Relaxed structures from a DFT study of these cases:
- an N vacancy with added OH near the interface of Si3N4 on the polar faces of GaN
- an N vacancy near the interface of Si3N4 on the polar faces of GaN

They can include metastable forms and reference structures, such as a clean host or a free molecule. Learned potentials proposed many of the starting structures, and made any amorphous part.

A periodic cell (Ga75H22N145OSi50, charge +2), relaxed in r2SCAN:
293
Lattice="11.4786 0 0 -0.4415 11.4701 0 -0.2932 -0.2245 23.9293" pbc="T T T"
H 7.256 10.287 0.025
N 10.161 1.23 0.447
N 0.033 6.629 0.545
N 9.184 4.403 0.688
N 1.688 0.431 0.842
N 6.994 1.963 0.799
N 3.841 2.713 0.843
N 0.763 3.565 0.839
N 6.132 4.979 0.769
N 2.168 8.854 0.834
N 10.541 9.633 0.788
N 4.304 11.091 0.783
N 3.058 5.772 0.868
N 8.307 7.352 0.932
N 5.267 8.076 0.898
N 7.421 10.399 1.015
Ga 8.738 2.496 1.253
Ga 9.235 10.968 1.319
Ga 6.533 0.269 1.446
Ga 0.406 1.677 1.36
Ga 5.694 3.168 1.412
Ga 10.951 4.872 1.422
Ga 4.752 6.26 1.417
Ga 1.786 7.027 1.366
Ga 10.136 7.838 1.351
Ga 0.844 10.181 1.386
Ga 3.374 0.9 1.456
Ga 2.584 4.083 1.469
Ga 7.847 5.557 1.464
Ga 3.919 9.335 1.491
Ga 7 8.61 1.563
N 0.358 1.735 3.34
N 8.799 2.498 3.273
N 10.969 4.825 3.345
N 10.109 7.839 3.316
N 9.223 10.931 3.302
N 6.536 0.19 3.404
N 3.476 0.942 3.408
N 5.656 3.254 3.374
N 2.571 3.995 3.414
N 7.878 5.541 3.386
N 4.817 6.309 3.389
N 1.694 7.083 3.356
N 3.912 9.358 3.413
N 0.818 10.118 3.365
N 7.005 8.605 3.469
Ga 1.684 0.445 3.983
Ga 10.094 1.23 3.988
Ga 7.016 1.99 3.954
Ga 3.903 2.727 4.026
Ga 0.804 3.502 3.997
Ga 9.214 4.259 3.981
Ga 6.105 5.023 4.018
Ga 3.026 5.8 3.978
Ga -0.049 6.594 4.015
Ga 8.355 7.326 4.013
Ga 2.125 8.855 4.016
Ga 10.534 9.639 3.972
Ga 7.459 10.421 4.002
Ga 4.345 11.151 4.05
Ga 5.23 8.077 4.052
N 7.012 1.979 5.934
N 9.219 4.262 5.941
N 10.534 9.634 5.943
N 1.691 0.449 5.966
N 10.097 1.212 5.961
N 3.905 2.732 5.985
N 0.811 3.497 5.963
N 6.12 5.023 5.967
N 3.024 5.793 5.951
N -0.062 6.568 5.972
N 8.348 7.33 5.963
N 5.227 8.085 5.993
N 2.134 8.865 5.974
N 7.457 10.403 5.962
N 4.344 11.151 6
Ga 6.56 0.201 6.582
Ga 3.449 0.954 6.616
Ga 0.381 1.718 6.619
Ga 8.768 2.48 6.58
Ga 5.677 3.233 6.582
Ga 2.579 4.012 6.591
Ga 10.982 4.773 6.588
Ga 7.889 5.538 6.558
Ga 4.786 6.288 6.587
Ga 1.718 7.075 6.584
Ga 10.108 7.862 6.589
Ga 7.006 8.61 6.558
Ga 3.899 9.363 6.603
Ga 0.817 10.142 6.606
Ga 9.22 10.901 6.597
N 8.766 2.481 8.546
N 5.67 3.226 8.546
N 7.888 5.545 8.511
N 4.791 6.274 8.544
N 1.723 7.076 8.54
N 7 8.603 8.512
N 6.548 0.186 8.553
N 3.45 0.952 8.59
N 0.389 1.708 8.611
N 2.579 4.005 8.563
N 10.995 4.769 8.56
N 10.116 7.879 8.561
N 3.898 9.349 8.555
N 0.829 10.139 8.595
N 9.221 10.892 8.574
Ga 9.207 4.277 9.132
Ga 6.129 5.006 9.141
Ga -0.039 6.574 9.117
Ga 8.332 7.335 9.096
Ga 5.235 8.067 9.12
Ga 7.436 10.379 9.145
Ga 10.085 1.211 9.195
Ga 6.998 1.968 9.173
Ga 3.902 2.74 9.198
Ga 0.841 3.49 9.233
Ga 3.02 5.786 9.185
Ga 2.143 8.848 9.21
Ga 10.561 9.661 9.237
Ga 4.33 11.13 9.166
Ga 1.711 0.432 9.277
N 8.354 7.354 11.044
N 6.995 1.954 11.145
N 9.202 4.308 11.082
N 6.144 4.979 11.106
N 3.01 5.787 11.141
N -0.045 6.6 11.072
N 5.248 8.032 11.065
N 7.415 10.363 11.109
N 4.297 11.083 11.132
N 10.056 1.194 11.158
N 3.899 2.747 11.175
N 2.155 8.821 11.179
N 1.729 0.416 11.3
N 0.833 3.496 11.254
N 10.581 9.687 11.323
Ga 10.975 4.827 11.622
Ga 10.107 7.863 11.598
Ga 6.506 0.149 11.706
Ga 8.762 2.515 11.722
Ga 7.866 5.599 11.691
Ga 4.8 6.246 11.696
Ga 6.989 8.576 11.672
Ga 3.942 9.268 11.736
Ga 3.516 0.958 11.8
Ga 5.675 3.213 11.759
Ga 1.699 7.042 11.8
Ga 9.125 10.904 11.774
Ga 0.342 1.684 11.867
Ga 2.608 4.042 11.917
Ga 0.956 10.089 12.017
H 0.155 1.505 13.408
H 3.973 1.184 13.488
N 6.216 0.087 13.553
N 8.912 2.974 13.566
N 10.814 5.218 13.607
N 8.126 5.804 13.644
N 5.029 6.122 13.595
O 9.999 7.741 13.631
N 7.001 8.279 13.565
N 1.392 7.162 13.731
N 4.074 8.702 13.735
N 5.559 3.163 13.832
N 2.954 4.302 13.786
N 8.654 11.089 13.846
H 9.637 0.479 13.974
H 6.535 3.381 14.044
H 0.012 4.541 14.015
Si 9.194 4.595 14.007
N 1.573 9.824 13.965
H 4.277 9.635 14.127
Si 8.355 7.418 14.168
Si 5.503 7.632 14.186
Si 4.563 4.669 14.34
Si -0.164 6.805 14.293
H 0.465 2.637 14.448
H 9.239 10.452 14.42
Si 5.411 1.322 14.475
Si 2.406 8.36 14.491
Si 7.034 11.329 14.663
N 0.568 3.412 15.113
Si 8.64 2.382 15.161
N 7.264 1.471 15.349
Si 2.2 3.919 15.255
Si 0.899 10.598 15.267
N 1.482 0.81 15.507
N 9.109 4.098 15.71
N 10.675 10.596 15.699
N 3.362 2.724 15.822
N 8.504 7.929 15.819
N 4.621 0.436 15.88
N 5.725 7.687 15.891
N 6.621 10.242 15.903
N 10.103 1.848 15.961
N -0.413 6.79 16
N 4.705 4.827 16.072
Si 10.731 3.422 16.212
N 2.825 8.042 16.162
Si -0.142 0.756 16.297
Si 2.989 1.172 16.287
H 8.712 4.717 16.413
N 1.951 5.269 16.379
Si 7.053 8.655 16.426
Si 9.796 7.599 16.915
Si 4.4 7.931 16.898
N 1.319 10.033 16.901
Si 5.275 10.883 16.911
Si 4.523 3.333 16.971
H 6.372 2.011 17.052
Si 3.452 5.401 17.198
Si 0.516 5.779 17.16
Si -0.329 10.179 17.331
N 4.271 9.578 17.52
N 11.068 4.256 17.601
Si 2.539 9.171 17.618
N 5.665 2.343 17.71
H 6.821 6.036 17.822
N 2.569 1.363 17.925
N -0.14 0.302 18.012
N 10.313 8.907 17.954
N 9.392 6.429 18.074
N 4.081 6.7 18.09
N 7.104 8.785 18.137
N 6.845 0.132 18.172
N 3.48 4.001 18.176
H 2.044 0.618 18.357
N 0.607 6.766 18.578
Si 7.924 5.995 18.799
Si 2.669 2.735 18.942
Si 7.37 10.376 18.884
H 8.665 2.163 18.961
N 9.668 2.213 19.103
Si 10.06 3.893 19.072
Si 5.891 1.276 19.159
N 8.355 4.424 19.33
N 2.116 8.853 19.336
Si 10.371 0.682 19.435
Si 10.568 6.522 19.372
N 8.978 10.679 19.504
Si 6.504 8.135 19.713
Si 10.102 9.299 19.663
Si 4.285 6.279 19.827
N 4.968 -0.072 19.948
N 1.295 3.03 19.964
Si 1.61 7.274 19.95
N 3.828 2.293 20.104
N 10.939 4.988 20.066
N 5.427 4.899 20.156
N 7.494 6.863 20.239
N 2.569 5.862 20.259
N 9.889 7.769 20.316
N 4.896 7.928 20.261
N 6.64 9.759 20.313
N 6.408 2.477 20.359
Si 7.11 4.047 20.444
N 2.14 0.322 20.504
Si 1.132 4.655 20.622
N -0.027 9.888 20.597
Si 1.721 10.067 20.591
Si 3.773 0.737 20.801
Si 4.897 3.366 20.759
Si 4.778 9.738 20.808
N 10.992 0.926 21.144
Si 1.129 1.596 21.064
H -0.384 10.7 21.121
Si 8.69 7.369 21.479
H 0.165 8.232 21.519
N 0.702 7.365 21.553
N 3.136 9.877 21.679
Si 7.258 10.098 21.919
N 8.362 0.289 22.144
N 7.363 4.307 22.174
N 0.774 4.83 22.322
N 8.203 8.748 22.316
N 4.516 3.637 22.412
N 9.547 6.024 22.36
N 5.528 10.147 22.402
H 7.564 0.825 22.508
N 4.079 0.94 22.473
Si 9.803 1.255 22.514
N 1.679 2.304 22.538
N 10.122 3.032 22.518
H 5.49 6.118 22.565
Si -0.163 6.237 22.656
Si 8.969 4.393 22.843
Si 0.382 3.352 23.048
Si 5.784 4.723 22.953
Si 4.052 10.828 22.966
Si 3.43 2.405 23.054
H 1.933 8.629 23.741
H 10.179 9.394 23.695
H 5.013 7.903 23.807
H 7.956 7.276 23.851

A periodic cell (Ga75H22N145OSi50, charge +2), relaxed in r2SCAN:
293
Lattice="11.4786 0 0 -0.4415 11.4701 0 -0.2932 -0.2245 23.9293" pbc="T T T"
H 7.252 10.3 0.026
N 10.161 1.231 0.45
N 0.034 6.632 0.546
N 9.184 4.405 0.689
N 1.688 0.434 0.84
N 6.994 1.967 0.797
N 3.842 2.715 0.843
N 0.763 3.567 0.842
N 6.133 4.982 0.767
N 2.169 8.859 0.835
N 10.541 9.637 0.788
N 4.305 11.092 0.786
N 3.058 5.778 0.863
N 8.307 7.357 0.932
N 5.267 8.08 0.897
N 7.42 10.404 1.015
Ga 8.736 2.502 1.258
Ga 9.235 10.971 1.324
Ga 0.407 1.679 1.364
Ga 5.695 3.173 1.413
Ga 10.951 4.876 1.424
Ga 4.752 6.264 1.416
Ga 1.788 7.031 1.368
Ga 10.136 7.843 1.353
Ga 0.844 10.185 1.389
Ga 6.533 0.276 1.451
Ga 3.373 0.903 1.459
Ga 2.587 4.089 1.468
Ga 7.847 5.563 1.464
Ga 3.919 9.338 1.496
Ga 7 8.615 1.564
N 0.358 1.744 3.341
N 8.799 2.508 3.274
N 10.969 4.836 3.344
N 10.109 7.85 3.317
N 9.223 10.941 3.304
N 6.536 0.2 3.404
N 3.476 0.951 3.408
N 5.657 3.264 3.372
N 2.573 4.006 3.411
N 7.877 5.553 3.385
N 4.817 6.32 3.387
N 1.695 7.093 3.355
N 3.912 9.367 3.415
N 0.817 10.127 3.365
N 7.005 8.615 3.469
Ga 1.684 0.454 3.984
Ga 10.094 1.241 3.989
Ga 7.014 2 3.957
Ga 3.904 2.738 4.025
Ga 0.806 3.513 3.995
Ga 9.213 4.271 3.981
Ga 6.104 5.033 4.019
Ga 3.027 5.81 3.981
Ga -0.049 6.606 4.016
Ga 8.354 7.338 4.016
Ga 2.124 8.865 4.019
Ga 10.534 9.65 3.975
Ga 7.458 10.43 4.004
Ga 5.231 8.086 4.055
Ga 4.346 11.16 4.052
N 7.01 1.993 5.932
N 9.218 4.28 5.938
N 10.532 9.651 5.944
N 1.691 0.462 5.963
N 10.096 1.23 5.96
N 3.905 2.748 5.98
N 0.812 3.516 5.956
N 6.118 5.037 5.965
N 3.024 5.81 5.951
N -0.063 6.587 5.971
N 8.348 7.348 5.964
N 5.229 8.1 5.994
N 2.133 8.88 5.975
N 7.456 10.419 5.963
N 4.344 11.164 6.001
Ga 6.561 0.216 6.586
Ga 3.449 0.972 6.611
Ga 0.385 1.737 6.612
Ga 8.764 2.499 6.577
Ga 5.676 3.249 6.585
Ga 2.58 4.028 6.591
Ga 10.983 4.791 6.584
Ga 7.886 5.557 6.557
Ga 4.787 6.304 6.592
Ga 1.717 7.09 6.587
Ga 10.106 7.881 6.594
Ga 7.006 8.628 6.566
Ga 3.898 9.376 6.603
Ga 0.815 10.158 6.61
Ga 9.218 10.918 6.598
N 8.76 2.506 8.538
N 5.671 3.244 8.546
N 7.884 5.572 8.506
N 4.792 6.294 8.548
N 1.722 7.094 8.541
N 7 8.63 8.521
N 6.548 0.203 8.556
N 3.449 0.975 8.577
N 0.396 1.734 8.596
N 2.581 4.025 8.559
N 10.996 4.794 8.55
N 10.113 7.907 8.567
N 3.896 9.363 8.552
N 0.823 10.158 8.6
N 9.217 10.918 8.574
Ga 9.207 4.306 9.117
Ga 6.13 5.022 9.145
Ga -0.043 6.598 9.121
Ga 8.331 7.358 9.103
Ga 5.235 8.086 9.126
Ga 10.092 1.245 9.172
Ga 6.995 1.985 9.178
Ga 3.902 2.758 9.204
Ga 0.841 3.517 9.229
Ga 3.021 5.803 9.187
Ga 2.142 8.865 9.209
Ga 10.551 9.692 9.244
Ga 7.438 10.405 9.159
Ga 4.321 11.15 9.158
Ga 1.715 0.456 9.271
N 10.073 1.261 11.12
N 9.202 4.35 11.055
N 6.148 4.995 11.107
N 3.01 5.806 11.143
N -0.053 6.635 11.071
N 8.354 7.383 11.05
N 5.253 8.052 11.074
N 7.424 10.399 11.137
N 4.277 11.102 11.104
N 6.997 1.966 11.158
N 3.9 2.767 11.172
N 0.832 3.529 11.242
N 2.151 8.839 11.182
N 1.729 0.44 11.28
N 10.555 9.743 11.362
Ga 10.966 4.856 11.633
Ga 10.104 7.902 11.607
Ga 6.475 0.163 11.702
Ga 8.773 2.57 11.686
Ga 7.872 5.619 11.697
Ga 4.802 6.257 11.696
Ga 6.996 8.602 11.681
Ga 3.944 9.291 11.733
Ga 3.51 0.979 11.834
Ga 5.674 3.228 11.77
Ga 1.695 7.056 11.796
Ga 9.111 11.026 11.791
Ga 0.353 1.719 11.852
Ga 2.605 4.056 11.916
Ga 0.948 10.12 11.986
H 0.195 1.503 13.389
N 6.073 -0.043 13.529
H 3.878 1.163 13.462
N 8.947 2.97 13.543
N 10.801 5.209 13.588
N 8.126 5.804 13.631
N 5.022 6.105 13.598
O 10.012 7.748 13.644
N 7.008 8.291 13.582
N 1.397 7.144 13.731
N 4.077 8.678 13.741
N 5.553 3.144 13.846
N 2.931 4.287 13.795
N 8.975 0.053 13.887
H -0.012 4.527 14.002
N 1.582 9.796 13.971
H 6.52 3.367 14.104
Si 9.159 4.572 14.086
H 4.282 9.622 14.111
Si 8.366 7.407 14.163
Si 5.508 7.609 14.188
Si 4.544 4.649 14.342
Si -0.159 6.771 14.29
H 9.329 11.074 14.325
H 0.423 2.635 14.441
Si 5.49 1.303 14.513
Si 2.422 8.323 14.486
Si 6.921 11.2 14.608
Si 8.777 1.746 14.707
N 0.529 3.374 15.143
N 7.195 1.389 15.237
Si 2.159 3.891 15.258
Si 0.973 10.564 15.281
H 9.92 9.974 15.513
N 1.457 0.76 15.555
N 9.195 4.316 15.748
N 10.708 10.57 15.744
N 3.331 2.707 15.834
N 8.542 7.966 15.818
N 4.612 0.416 15.897
N 10.059 1.805 15.914
N 5.743 7.636 15.898
N 6.596 10.188 15.918
N -0.388 6.795 16.009
N 4.686 4.811 16.072
Si 10.6 3.439 16.177
N 2.835 8.024 16.165
Si -0.137 0.814 16.339
Si 2.999 1.155 16.306
H 9.025 5.084 16.385
N 1.936 5.245 16.383
Si 7.055 8.617 16.442
Si 9.826 7.588 16.923
Si 4.415 7.895 16.897
N 1.362 10.03 16.923
Si 5.269 10.863 16.923
H 6.397 2.044 17.045
Si 4.514 3.319 16.968
Si 3.436 5.381 17.195
Si 0.498 5.728 17.169
N 4.288 9.542 17.535
Si -0.23 10.198 17.464
N 11.063 4.195 17.609
Si 2.57 9.128 17.633
N 5.668 2.336 17.701
H 6.816 6.038 17.826
N 2.584 1.346 17.942
N -0.126 0.322 18.032
N 10.335 8.924 17.953
N 9.392 6.436 18.081
N 4.068 6.681 18.093
N 7.117 8.765 18.148
N 6.849 0.117 18.168
N 3.476 3.989 18.181
H 2.16 0.577 18.435
N 0.6 6.742 18.582
H 8.703 2.13 18.735
Si 7.92 5.98 18.797
Si 2.667 2.729 18.948
Si 7.367 10.362 18.887
Si 5.897 1.27 19.149
N 9.644 2.192 19.113
Si 10.056 3.873 19.062
N 8.357 4.417 19.331
N 2.113 8.835 19.34
Si 10.567 6.499 19.381
Si 10.351 0.684 19.467
N 8.978 10.669 19.502
Si 6.506 8.119 19.723
Si 10.089 9.285 19.676
Si 4.284 6.261 19.828
N 4.968 -0.08 19.942
N 1.293 3.016 19.97
Si 1.605 7.252 19.952
N 3.821 2.287 20.113
N 10.931 4.966 20.072
N 5.428 4.889 20.155
N 7.498 6.85 20.244
N 2.566 5.846 20.264
N 9.891 7.755 20.319
N 4.896 7.915 20.261
N 6.639 9.748 20.316
N 6.404 2.464 20.357
Si 7.117 4.028 20.441
N 2.144 0.308 20.511
Si 1.125 4.64 20.625
N -0.026 9.889 20.574
Si 1.729 10.053 20.599
Si 3.78 0.731 20.804
Si 4.899 3.358 20.759
Si 4.781 9.728 20.809
N 10.992 0.922 21.149
Si 1.134 1.589 21.07
H -0.379 10.706 21.096
Si 8.689 7.356 21.483
H 0.158 8.22 21.518
N 0.7 7.358 21.554
N 3.14 9.865 21.683
Si 7.259 10.092 21.924
N 8.363 0.282 22.145
N 7.365 4.295 22.172
N 0.772 4.824 22.326
N 8.21 8.744 22.311
N 4.519 3.631 22.412
N 9.548 6.017 22.362
N 5.529 10.141 22.402
H 7.56 0.823 22.491
N 4.082 0.933 22.474
Si 9.799 1.253 22.527
N 1.68 2.297 22.543
N 10.123 3.026 22.52
H 5.497 6.114 22.558
Si -0.163 6.231 22.663
Si 8.969 4.387 22.845
Si 5.788 4.719 22.95
Si 4.055 10.824 22.971
Si 3.434 2.401 23.055
Si 0.382 3.347 23.053
H 1.935 8.633 23.743
H 10.178 9.399 23.696
H 5.012 7.908 23.807
H 7.957 7.283 23.851

A periodic cell (Ga75H22N145OSi50, charge +2), relaxed in r2SCAN:
293
Lattice="11.4786 0 0 -0.4415 11.4701 0 -0.2932 -0.2245 23.9293" pbc="T T T"
H 7.243 10.313 0.027
N 10.158 1.231 0.447
N 0.031 6.628 0.551
N 9.183 4.402 0.69
N 6.99 1.969 0.801
N 3.838 2.714 0.844
N 0.761 3.565 0.841
N 6.129 4.982 0.768
N 2.166 8.857 0.834
N 10.537 9.635 0.791
N 4.303 11.092 0.785
N 1.685 0.431 0.855
N 3.058 5.774 0.868
N 8.305 7.353 0.933
N 5.262 8.078 0.89
N 7.416 10.407 1.017
Ga 8.735 2.5 1.244
Ga 10.134 7.838 1.347
Ga 9.231 10.973 1.313
Ga 6.525 0.277 1.443
Ga 0.401 1.681 1.352
Ga 5.689 3.174 1.407
Ga 10.949 4.872 1.417
Ga 4.752 6.262 1.41
Ga 1.786 7.028 1.355
Ga 0.84 10.18 1.384
Ga 3.376 0.903 1.451
Ga 2.582 4.084 1.463
Ga 7.843 5.557 1.456
Ga 6.995 8.614 1.546
Ga 3.919 9.339 1.486
N 0.354 1.745 3.334
N 8.792 2.508 3.269
N 10.965 4.829 3.341
N 1.696 7.087 3.347
N 10.104 7.846 3.322
N 9.218 10.938 3.307
N 6.528 0.201 3.401
N 3.476 0.951 3.406
N 5.652 3.262 3.372
N 2.569 4.002 3.411
N 7.872 5.546 3.38
N 4.814 6.318 3.387
N 3.912 9.366 3.41
N 0.813 10.122 3.373
N 6.996 8.612 3.456
Ga 1.684 0.461 3.962
Ga 10.089 1.248 3.971
Ga 7.01 1.999 3.951
Ga 3.901 2.736 4.022
Ga 0.803 3.51 3.99
Ga 9.208 4.268 3.976
Ga 6.099 5.029 4.014
Ga 3.026 5.805 3.974
Ga -0.044 6.594 3.995
Ga 8.338 7.331 3.994
Ga 2.13 8.855 4
Ga 10.528 9.647 3.963
Ga 7.442 10.426 3.983
Ga 4.341 11.159 4.049
Ga 5.227 8.083 4.051
N 1.693 0.473 5.948
N 10.093 1.241 5.945
N 7.007 1.988 5.933
N 9.214 4.279 5.939
N 3.023 5.806 5.949
N 8.324 7.338 5.946
N 7.434 10.413 5.946
N 3.902 2.746 5.98
N 0.811 3.509 5.956
N 6.111 5.032 5.964
N -0.053 6.567 5.952
N 5.228 8.096 5.995
N 2.145 8.866 5.959
N 10.526 9.645 5.974
N 4.339 11.161 6.002
Ga 10.089 7.823 6.515
Ga 0.858 10.165 6.538
Ga 9.176 10.948 6.532
Ga 6.551 0.215 6.592
Ga 3.451 0.974 6.615
Ga 0.381 1.735 6.613
Ga 8.757 2.501 6.58
Ga 5.672 3.245 6.585
Ga 2.579 4.025 6.592
Ga 10.982 4.778 6.583
Ga 7.875 5.546 6.556
Ga 4.783 6.3 6.593
Ga 1.72 7.083 6.585
Ga 6.998 8.627 6.568
Ga 3.903 9.373 6.608
N 8.762 2.496 8.543
N 5.667 3.238 8.544
N 10.995 4.788 8.55
N 7.878 5.566 8.507
N 4.789 6.294 8.55
N 1.718 7.096 8.542
N 10.095 7.848 8.513
N 7 8.634 8.528
N 9.189 10.93 8.542
N 6.55 0.196 8.565
N 3.442 0.969 8.579
N 0.388 1.724 8.598
N 2.579 4.024 8.56
N 3.89 9.361 8.557
N 0.842 10.155 8.567
Ga 10.535 9.654 8.741
Ga 9.205 4.299 9.121
Ga -0.035 6.582 9.126
Ga 8.31 7.347 9.111
Ga 5.231 8.085 9.137
Ga 10.091 1.238 9.198
Ga 6.991 1.984 9.186
Ga 3.899 2.756 9.212
Ga 0.842 3.511 9.235
Ga 6.121 5.016 9.151
Ga 3.019 5.8 9.197
Ga 2.144 8.857 9.23
Ga 7.43 10.402 9.2
Ga 4.319 11.149 9.174
Ga 1.709 0.456 9.283
N 10.069 1.242 11.14
N 9.205 4.352 11.054
N 6.147 4.998 11.109
N -0.059 6.662 11.071
N 8.368 7.401 11.051
N 5.258 8.055 11.079
N 4.281 11.104 11.115
N 6.996 1.972 11.159
N 3.9 2.774 11.17
N 0.833 3.535 11.24
N 3.003 5.818 11.151
N 2.14 8.858 11.196
N 7.447 10.41 11.177
N 1.72 0.435 11.264
Ga 10.968 4.86 11.644
Ga 6.469 0.175 11.728
Ga 8.771 2.574 11.695
Ga 7.871 5.616 11.706
Ga 4.801 6.26 11.711
Ga 10.098 7.889 11.671
Ga 6.998 8.607 11.711
Ga 5.67 3.228 11.782
Ga 1.693 7.072 11.822
Ga 3.949 9.294 11.753
Ga 3.502 0.988 11.862
Ga 0.356 1.719 11.862
Ga 2.61 4.061 11.933
Ga 9.063 11.095 11.989
N 10.54 9.762 12.101
Ga 1.045 10.168 12.119
H 10.487 9.592 13.113
H 3.735 1.124 13.444
H 0.213 1.508 13.395
N 8.953 2.942 13.55
N 6.099 0.018 13.56
N 10.81 5.184 13.587
N 8.104 5.755 13.628
N 5.023 6.103 13.605
N 7.004 8.26 13.594
N 1.376 7.172 13.744
O 9.978 7.654 13.684
N 4.076 8.681 13.747
N 2.944 4.294 13.805
N 5.571 3.143 13.864
N 9.008 0.019 13.976
H -0.01 4.492 14.006
N 1.636 9.837 14.009
H 6.542 3.387 14.094
Si 9.162 4.545 14.092
H 4.277 9.62 14.131
Si 8.336 7.35 14.202
Si 5.495 7.607 14.208
Si -0.161 6.739 14.324
Si 4.554 4.653 14.366
H 0.457 2.639 14.471
Si 2.413 8.345 14.517
H 9.309 11.005 14.533
Si 5.578 1.345 14.597
Si 8.821 1.736 14.746
Si 6.939 11.205 14.651
N 0.551 3.401 15.148
N 7.239 1.4 15.302
Si 2.179 3.9 15.277
Si 0.931 10.606 15.293
N 1.519 0.812 15.521
N 10.69 10.618 15.672
N 3.377 2.735 15.845
N 9.215 4.314 15.754
N 8.491 7.87 15.848
N 4.65 0.452 15.915
N 10.101 1.828 15.919
N 5.71 7.647 15.912
N 6.588 10.176 15.933
N -0.39 6.771 16.029
N 4.709 4.834 16.092
Si 10.626 3.445 16.193
N 2.819 8.026 16.183
Si -0.106 0.788 16.294
Si 3.022 1.179 16.298
H 9.029 5.084 16.385
N 1.95 5.254 16.398
Si 7.044 8.599 16.457
Si 9.808 7.575 16.928
Si 4.391 7.916 16.921
N 1.302 10.018 16.918
Si 5.269 10.864 16.942
Si 4.542 3.341 16.994
H 6.43 2.065 17.083
Si 3.447 5.392 17.212
Si 0.508 5.728 17.188
Si -0.355 10.182 17.313
N 4.256 9.565 17.54
N 11.08 4.198 17.628
Si 2.523 9.155 17.634
N 5.693 2.357 17.731
H 6.816 6.031 17.842
N 2.585 1.354 17.936
N 10.304 8.904 17.947
N -0.148 0.299 18.004
N 9.397 6.417 18.095
N 4.071 6.69 18.112
N 6.853 0.115 18.182
N 3.489 3.998 18.199
N 7.099 8.76 18.16
H 2.055 0.607 18.358
N 0.605 6.741 18.599
H 8.729 2.129 18.694
Si 7.924 5.975 18.81
Si 2.673 2.728 18.949
Si 7.374 10.357 18.895
N 9.649 2.192 19.122
Si 10.063 3.871 19.075
Si 5.907 1.269 19.168
N 8.359 4.412 19.347
Si 10.364 0.673 19.432
Si 10.567 6.499 19.39
N 2.112 8.837 19.352
N 8.983 10.661 19.509
Si 6.506 8.116 19.733
Si 10.11 9.287 19.661
Si 4.283 6.265 19.842
N 4.975 -0.08 19.956
N 1.302 3.02 19.976
Si 1.609 7.258 19.962
N 3.826 2.287 20.116
N 10.934 4.966 20.087
N 5.432 4.889 20.171
N 2.569 5.85 20.28
N 7.5 6.85 20.256
N 9.897 7.76 20.325
N 4.897 7.914 20.28
N 6.642 9.745 20.325
N 6.407 2.461 20.382
N 2.143 0.312 20.512
Si 7.119 4.024 20.451
Si 1.132 4.644 20.629
N -0.026 9.88 20.604
Si 1.72 10.057 20.599
Si 3.777 0.73 20.803
Si 4.9 3.357 20.766
Si 4.781 9.726 20.816
N 10.991 0.926 21.141
Si 1.131 1.588 21.065
H -0.386 10.695 21.121
Si 8.694 7.363 21.484
H 0.165 8.226 21.53
N 0.704 7.361 21.57
N 3.138 9.869 21.688
Si 7.261 10.088 21.927
N 8.363 0.279 22.147
N 7.363 4.297 22.183
N 0.777 4.825 22.334
N 8.208 8.74 22.33
N 4.514 3.633 22.419
N 9.548 6.019 22.37
N 5.531 10.141 22.413
H 7.558 0.826 22.477
N 4.078 0.935 22.478
Si 9.801 1.253 22.503
N 1.675 2.292 22.547
N 10.121 3.028 22.523
H 5.493 6.119 22.567
Si -0.163 6.231 22.658
Si 8.969 4.39 22.842
Si 5.784 4.722 22.947
Si 0.38 3.346 23.048
Si 4.052 10.824 22.965
Si 3.428 2.401 23.052
H 1.93 8.636 23.741
H 10.173 9.393 23.698
H 5.004 7.906 23.799
H 7.961 7.282 23.85
